Calculations on the removal of one surface atom as SiBr2(g) on silicon (100) surface, initially bare with p(2×2) buckled dimers, with 1.7 × 10¹⁴ Br atoms/cm² adsorbed (1.18 nm² cell) with HSE06//r²SCAN+rVV10 (remark: not checked against measurements; an upper bound) yield a minimum removal energy over the sites sampled, any ligands coming from the surface of 5.30 eV. With HSE06//r²SCAN+rVV10, we obtain for the removal of one surface atom as MoO3(g) on monolayer MoS2, after replacing 8.6 S per nm² by 2 O each (1.40 nm² cell) (remark: not checked against measurements; a rebuilt layer, which a real surface needn't reach; an upper bound) a minimum removal energy over the sites sampled, any ligands coming from the surface of 4.11 eV.